Simulation summary

With r2SCAN, we obtain for Ho-doped monoclinic ZrO2 (P21/c) with Ho on 6.25% of cation sites and charge-compensating vacancies on 1.56% of O sites (fully relaxed, single Zr30Ho2O63 SQS) (remark: not checked against measurements) a minimum pseudocubic lattice parameter of 5.187 Å, a pseudocubic lattice parameter b_pc, with a_pc ≤ b_pc ≤ c_pc of 5.228 Å and a longest pseudocubic axis of 5.354 Å.
With r²SCAN+rVV10, we obtain for the band of the umbrella of CH3 bonded to Si (3 modes per cell) at the reacting site before the step O-SiMe3* + TiCl4 → O-TiCl3* + SiMe3Cl (earlier: SiMe3(NMe2) binds at O-H and loses NMe2 as HNMe2) on hydroxyl-terminated α-Al2O3(0001) (15.3 μ-OH/nm²) (1.4 nm² surface cell) (remark: such values missed their lab check in r2SCAN+rVV10) a harmonic freq. (intensity-weighted avg.) of 1246 1/cm and a harmonic frequency with H replaced by D of 992 1/cm.
Calculations on the etch step (*GeH)(*Si)2Si(OH) + HBr(g) → (*GeH)(*Si)2SiBr + H2O(g) (HBr replacing OH) on Si0.5Ge0.5(100) fully covered by OH–Si–Ge–H dimers, with the adsorbates on alternating sides of the row (Si site with initial bond lengths Si–O 1.66 Å, Si–Si 2.35 and 2.36 Å, Si–Ge 2.47 Å, cleavage of the 1.66 Å bond, 1.22 nm² surface cell) with r²SCAN+rVV10 (remark: one random arrangement of the alloy) yield a barrier ZPE correction (referenced to the adsorbed initial state) of 0.09 eV, a ZPE(TS) − ZPE(separated reactants) of 0.14 eV, a ΔE_ZPE of adsorption into the pre-reaction state of 0.05 eV and a zero-point vibrational energy (ZPVE) correction to the reaction energy, with reactants and products at infinite separation of 0.07 eV.
With r²SCAN+rVV10//rev-vdW-DF2, we obtain for N2O* → N2* + O* on Mo(110) precovered with 4.5 N(CH3)2/nm² (supercell area of 1.12 nm²) (remark: the same calculation in rev-vdW-DF2 missed its lab check on clean surfaces' barriers; the barrier may be far too high, as the path may not begin at the reactant's lowest pose; the barrier may be far too high, as the top wasn't joined to the reactant; no saddle, as the path falls straight to the products) a maximum energy along the proposed path relative to the separately adsorbed products of 3.92 eV.
Calculations on wz-Zn0.67Mg0.33O with La and compensating vacancies on 4.17% and 2.08% of the cation lattice sites, respectively (fully relaxed, single Zn29Mg16La2O48 SQS) with r²SCAN+rVV10 yield an average volume per cation of 23.87 Å³, a lattice parameter ratio c/a of 1.560 and an average internal parameter u of 0.3951.
Calculations on gaseous Ti(C9H16NO2)2(NEt2)2 (C9H16NO2 has SMILES COCCCN=C(C)C=C(C)[O-]) (corresponding to a hypothetical crystal of space group C2/c with a primitive cell of 2 formula units, packed as in the Zr analogue) with r²SCAN on an unrelaxed geometry taken from a crystal yield an E[S = 1] − E[S = 0] of 163 kJ mol⁻¹.
With r2SCAN, we obtain for Zr impurity at the coincidence-matched Ru(0001)/Ta(110) (bcc) heterointerface (solute coverage 1 atom per 0.76 nm², 6:5 coincidence cell, 19.5° rotation, Ta strained 0.2% and -1.8%) (remark: not checked against measurements; an idealized interface, with no sites tried inside the Ta; the conductor would break within itself first) a free-surface segregation energy of a solute from a substitutional site in bulk Ru to the Ru fracture surface (negative if bound) of -1.41 eV.
Calculations on the reaction Rh(C2H4)2(acac)* → Rh(C2H4)(acac)* + C2H4* on Rh(111) precovered with 10.2 Si per nm² (1.57 nm² cell, acac: acetylacetonate) with harmonic transition-state theory on optB88-vdW//rev-vdW-DF2 (remark: the same calculation in rev-vdW-DF2 missed its lab check on clean surfaces' barriers; the surface itself rearranges; a bond is so stretched that an adsorbate may be little more than its pieces; an adsorbed state may be short-lived; no saddle was found on the path; may be too fast, as any rise to the separated fragments isn't counted; further bonds break past the saddle) yield a 200 °C forward rate constant, log10(k/s⁻¹) of 10.1, a 300 °C forward rate constant, log10(k/s⁻¹) of 11.2 and a 400 °C forward rate constant, log10(k/s⁻¹) of 12.0.
With RPBE//r²SCAN+rVV10, we obtain for the etch step (*O)3Si(OSi(CH3)3) + H2O(g) → (*O)2Si(OH)(OSi(CH3)3) + *OH (H2O breaking the Si-O back bond) on a-SiO2 with 2.1 OSiMe3/nm² and 2.1 OH/nm² (Si center with Si-O distances of 1.59, 1.61, 1.65 and 1.65 Å before reaction, 1.65 Å bond cleaved, 1.45 nm² simulation cell) (remark: r2SCAN+rVV10 missed its lab check on barriers; one patch of a glass that a learned potential made; one site of one small amorphous model) an intrinsic activation barrier (referenced to the adsorbed reactants) of 0.96 eV, a relative TS energy (separated reactants = 0) of 0.92 eV and a reverse barrier of 2.13 eV.
With HSE06, we obtain for In on Hf's site near the interface of amorphous HfO2 on amorphous InGaZnO4 (5.7 Å into the amorphous HfO2 from interface 1, at a site bonded to 7 O) (remark: one site in one model; involves a charge at which the stack's own anions bond to each other; not converged with the cell's size; this method missed its lab check; includes rebonding) a configuration-coordinate difference ΔQ between the +1 and -1 charge states of 19.4 amu^½ Å.
With HSE06 ΔSCF on r²SCAN geometries, we obtain for an O atom (neighbours Zn at 2.03 Å (which has 3 O), In at 2.15 Å (6 O), In at 2.16 Å (6 O), In at 2.31 Å (6 O); 2.64 Å from the defect) at an O vacancy with one H 2.2 Å away (charge -1; as H on metal; the missing O was bonded to 2 Ga and 1 Zn; the metals nearest to the vacant site are Ga at 1.6 Å, Ga at 1.6 Å, Zn at 2.1 Å, Ga at 3.2 Å and Zn at 3.4 Å) in amorphous phase of InGaZnO4 (3 K/ps quench) (remark: not checked against measurements; a learned potential made the glass; metals trap two of the electrons, and in HSE06 such forms are almost never as stable as charge +1; without the cell's charged background, about 0.2 eV higher per unit of positive charge) an O 1s core-level shift (CLS) from the mean O binding energy in the pristine film of -0.71 eV.
With r2SCAN, we obtain for a Ga atom (bonded to 4 O; 1.78 Å from the defect) at an O vacancy with one H 3.4 Å away (charge +1; as H on metal; the missing O was bonded to 1 In and 3 Ga; the metals nearest to the vacant site are Ga at 1.8 Å, Ga at 2.0 Å, Ga at 2.2 Å, In at 2.7 Å and Ga at 3.3 Å) in amorphous InGaO_x (In/Ga = 1/2) (remark: such values missed their lab check; a learned potential made the glass) a C_Q (e²qQ/h) of ⁷¹Ga of 29.2 MHz and a quadrupolar asymmetry of 0.88.